Calculated properties

Calculations on the (10-11) facet of ε-TiO (slab thickness = 9.5 Å) with MACE-MPA-0 (machine-learned potential) yield a specific surface energy of 1.14 J/m2.

With r2SCAN, we obtain for the (010) facet of Ta2NbP3 [#38] (slab thickness = 4.9 Å) (remark: doubtful: it includes the strain energy of another functional's geometry) a specific surface energy of 2.46 J/m2.

With MACE-MPA-0 (machine-learned potential), we obtain for the (001) surface of TaGaAs [C2] (4.5 Å film) a specific surface energy of 1.16 J/m2.

Calculations on the (10-10) facet of Rb2SnF6 [#164] (slab thickness = 21.4 Å) with PBEsol (remark: doubtful: it includes the strain energy of another functional's geometry) yield a specific surface energy of 0.17 J/m2.